Computed values

With LC-ωPBE, we obtain for LaPtSbO$_{6}$ (P$\bar{3}$1c, #163) a calculated bandgap of 9.96 eV.
With vdW-DF3-opt1, we obtain for R-niobium(V) oxide an electron effective mass m* of 0.60 m0. When Nb2O5 (phase not stated) is measured, the electron mass is 3 m_e (density-of-states).
Calculations on Ga$_{5}$N$_{4}$Sb (R3m, #160) with r2SCAN+rVV10 yield a calculated bandgap of 0.00 eV.
With WC, we obtain for yttrium bismuth copper telluride (YBiCu2Te4) (P2/m) a calculated lowest direct bandgap of 1.082 eV.